Calculated properties

With hybrid DFT (HSE06), we obtain for AgTcO4 [I41/amd] a computed energy gap of 3.31 eV.
With hybrid DFT (HSE06), we obtain for YAlSe2 [R-3m] a computed energy gap of 0.10 eV.
With hybrid DFT (HSE06), we obtain for HfSnO4 [Pmmm] a computed energy gap of 3.02 eV.
With hybrid DFT (HSE06), we obtain for PbHf2O6 [P42/mnm] a computed energy gap of 3.26 eV.
Calculations on Ag2BeSnSe4 [I-4] with hybrid DFT (HSE06) yield a computed energy gap of 1.43 eV.
With DFT (r2SCAN), we obtain for Nb3Mo3Hg [P4/nmm] a computed energy gap of 0.00 eV.
Calculations on CaCN2 [R-3m] with r²SCAN+rVV10 yield a computed energy gap of 3.92 eV.
With hybrid DFT (HSE06), we obtain for ZnGaAl2SiN5 [P21] a computed energy gap of 4.81 eV.
With hybrid DFT (HSE06), we obtain for Al2Nb3SeI13 [P1] a computed energy gap of 1.30 eV.
Calculations on Ba2ZnHfGeO3 [P4/nmm] with DFT (r2SCAN) yield a computed energy gap of 0.00 eV.
Calculations on K17CuC18O18N18 [C2] with hybrid DFT (HSE06) yield a computed energy gap of 5.17 eV.
Calculations on Ba2SnS4 [P21/c] with hybrid DFT (HSE06) yield a computed energy gap of 3.02 eV.
Calculations on Li3Mg2Al7Sb4Te8 [P1] (start: r²SCAN) with GW (G0W0 from r²SCAN) yield a computed energy gap of 2.46 eV.
Calculations on TiSi5N8 [P-6] with DFT (r2SCAN) yield a computed energy gap of 2.01 eV.
With hybrid DFT (HSE06), we obtain for Pb4Zr3TiO12 [I4mm] a computed energy gap of 3.27 eV.
With hybrid DFT (HSE06), we obtain for YIn15N16 [I-43m] a computed energy gap of 0.81 eV.
Calculations on Mg6BeB14O26F4 [F23] with DFT (r2SCAN) yield a computed energy gap of 5.58 eV.
Calculations on GaVO4 [P3121] with hybrid DFT (HSE06) yield a computed energy gap of 5.10 eV.
Calculations on YSiO3F [P-62c] with hybrid DFT (HSE06) yield a computed energy gap of 7.23 eV.
With r²SCAN+rVV10, we obtain for In3AlN4 [I-42m] a computed energy gap of 0.80 eV.
Calculations on MgAlSbTe [Pmn21] with HSEsol yield a computed energy gap of 2.24 eV.
Calculations on TcHg7GeAs6P6 [R3] with hybrid DFT (HSE06) yield a computed energy gap of 0.00 eV.
Calculations on Ca3PbO [P63/mmc] with hybrid DFT (HSE06) yield a computed energy gap of 0.78 eV.
Calculations on Bi2CrSiO8 [P21/m] with hybrid DFT (HSE06) yield a computed energy gap of 3.03 eV.